Calculated properties

Q: What does ωB97M-V/SMD//B3LYP-D4 with no outer waters give for aqueous [Ga(C2H7NO)(OH)(H2O)3]²⁺ (octahedral, singlet, ligand bound by 1 alcohol OH and 1 amine N, protonated at coordinated alcohol O; ligand, in any protonation state: ethanolamine)?
A: The WBI(Ga–N_amine) is 0.44, the Wiberg bond order from Ga to the ligand's alcohol OH is 0.33, the WBI(Ga–OH) is 0.69, the WBI_min(Ga–OH2) is 0.35 and the maximum Ga–OH₂ Wiberg bond index is 0.36.